When a pair made of a carbon monovacancy and fluorine incorporated on the carbon sublattice (V<sub>C</sub>–F<sub>C</sub>) in 4H-SiC in P6<sub>3</sub>mc (4H polytype, charge +2, spin 1/2, on the quasi-cubic site of C and the quasi-cubic site of C, about C1 symmetry, nucleus: C with 4 Si at 1.86 to 1.90 Å, 4.85 Å from the atom with the most spin) is calculated with DD-PBE0 on HSE06 geometries, the isotropic ¹³C hyperfine coupling a is 24.6 MHz, the axial ¹³C hyperfine coupling b (A∥ = a + 2b) is 4.79 MHz and the net spin on the atom (in its Voronoi cell) is 0.050 electrons.